With HSE06, we obtain for W on Hf's site next to interstitial O in monoclinic HfO2 (P21/c) (charge -1, spin 1/2, about C1 symmetry, nucleus: O with 3 Hf at 2.17 to 2.27 Å and 1 W at 2.25 Å, 2.25 Å from the atom with the most spin) an isotropic ¹⁷O hyperfine coupling a of -1.53 MHz, an axial ¹⁷O hyperfine coupling b (A∥ = a + 2b) of -2.87 MHz, a quadrupole coupling eQVzz/h of ¹⁷O of -2.18 MHz, a field-gradient asymmetry η of 0.25, a net spin on the atom (in its Voronoi cell) of 0.023 electrons and a net p spin on the atom (in its PAW sphere) of 0.004 electrons.
Calculations on Co on Ti's site in rutile TiO2 (P42/mnm) (charge -2, spin 3/2, about D2h symmetry, nucleus: O with 2 Ti at 1.86 to 1.87 Å and 1 Co at 2.08 Å, 2.08 Å from the atom with the most spin, mean of 4 alike) with HSE06 yield an isotropic ¹⁷O hyperfine coupling a of -12.4 MHz, an axial ¹⁷O hyperfine coupling b (A∥ = a + 2b) of -2.25 MHz, a quadrupole coupling eQVzz/h of ¹⁷O of 1.44 MHz, a field-gradient asymmetry η of 0.81, a net spin on the atom (in its Voronoi cell) of 0.034 electrons and a net s spin on the atom (in its PAW sphere) of 0.004 electrons.
With DD-PBE0 on HSE06 geometries, we obtain for the N_O-N_O complex in rock-salt magnesium monoxide (charge -1, spin 1/2, about D2h symmetry, nucleus: O with 6 Mg at 2.10 to 2.13 Å, 3.01 Å from the atom with the most spin, mean of 2 alike) an isotropic ¹⁷O hyperfine coupling a of -6.78 MHz, an axial ¹⁷O hyperfine coupling b (A∥ = a + 2b) of -3.19 MHz, a quadrupole coupling eQVzz/h of ¹⁷O of -0.19 MHz and a net spin on the atom (in its Voronoi cell) of 0.018 electrons.
With HSE06, we obtain for Ge on La's site next to a vacancy of O in hexagonal La2O3 (P-3m1) (charge 0, spin 1/2, on the O site with 4 La at a mean 2.39 Å, about Cs symmetry, nucleus: O with 4 La at 2.32 to 2.57 Å, part of the defect, 3.39 Å from the atom with the most spin) (remark: this charge is never the stable one) an isotropic ¹⁷O hyperfine coupling a of -6.21 MHz, an axial ¹⁷O hyperfine coupling b (A∥ = a + 2b) of -2.16 MHz, a quadrupole coupling eQVzz/h of ¹⁷O of -1.38 MHz, a field-gradient asymmetry η of 0.02, a net spin on the atom (in its Voronoi cell) of 0.026 electrons and a net s spin on the atom (in its PAW sphere) of 0.001 electrons.
With HSE06, we obtain for the F_O-Zn_In complex in bixbyite diindium trioxide (Ia-3) (charge +1, spin 1/2, on the In site with 6 O at a mean 2.19 Å, about C1 symmetry, nucleus: O with 1 Zn at 2.06 Å and 3 In at 2.22 to 2.38 Å, with the most spin) an isotropic ¹⁷O hyperfine coupling a of -46.8 MHz, an axial ¹⁷O hyperfine coupling b (A∥ = a + 2b) of -69.6 MHz, a quadrupole coupling eQVzz/h of ¹⁷O of -8.09 MHz, a field-gradient asymmetry η of 0.15, a net spin on the atom (in its Voronoi cell) of 0.441 electrons and a net s spin on the atom (in its PAW sphere) of 0.009 electrons.
With HSE06, we obtain for the Nb_Zr defect in m-zirconium(IV) oxide (charge 0, spin 1/2, about C1 symmetry, nucleus: O with 3 Zr at 2.16 to 2.28 Å and 1 Nb at 2.17 Å, 2.17 Å from the atom with the most spin) an isotropic ¹⁷O hyperfine coupling a of 1.55 MHz, an axial ¹⁷O hyperfine coupling b (A∥ = a + 2b) of -3.73 MHz, a quadrupole coupling eQVzz/h of ¹⁷O of -1.14 MHz, a field-gradient asymmetry η of 0.28, a net spin on the atom (in its Voronoi cell) of 0.032 electrons and a net p spin on the atom (in its PAW sphere) of 0.007 electrons.
Calculations on the Hf_Al-Hf_Al complex in alpha-aluminum(III) oxide (charge 0, spin 1, about Ci symmetry, nucleus: O with 3 Al at 1.84 to 2.11 Å and 1 Hf at 2.11 Å, 2.11 Å from the atom with the most spin, mean of 2 alike) with HSE06 (remark: the ground state is unsure) yield an isotropic ¹⁷O hyperfine coupling a of -1.63 MHz, an axial ¹⁷O hyperfine coupling b (A∥ = a + 2b) of -2.19 MHz, a quadrupole coupling eQVzz/h of ¹⁷O of 2.68 MHz, a field-gradient asymmetry η of 0.55, a net spin on the atom (in its Voronoi cell) of 0.053 electrons and a net p spin on the atom (in its PAW sphere) of 0.012 electrons.
Calculations on Ga on Si's site next to Ge on Si's site in α-quartz SiO2 (P3221) (charge +1, spin 1, about C1 symmetry, nucleus: O with 1 Si at 1.70 Å and 1 Ga at 1.90 Å, 2.84 Å from the atom with the most spin) with PBEsol on HSE06 geometries (remark: not a gapped ground state in this method) yield an isotropic ¹⁷O hyperfine coupling a of -8.46 MHz, an axial ¹⁷O hyperfine coupling b (A∥ = a + 2b) of -31.7 MHz, a quadrupole coupling eQVzz/h of ¹⁷O of -4.24 MHz and a net spin on the atom (in its Voronoi cell) of 0.482 electrons.